DFT results

With r2SCAN meta-GGA, we obtain for Ruddlesden-Popper F₇K₃Zn₂ an electron mass (in the ab plane) of 0.50 m_e and an electron mass (along c) of 0.55 m_e.
With r2SCAN meta-GGA, we obtain for CuSiTa₂ (Amm2) a reflectance (450 nm) of 45 %, a reflectance (550 nm) of 50 %, a reflectance (633 nm) of 54 % and a reflectance (650 nm) of 54 %.
With r2SCAN+U, we obtain for Rb3CeBr6 (P21/c) a nearest neighbours (Ce–Br) of 2.92 Å and a nearest neighbours (Rb–Br) of 3.35 Å.
With r2SCAN+rVV10, we obtain for AlBiS₂ (P3m1) a volume of 21.3 Å³/atom.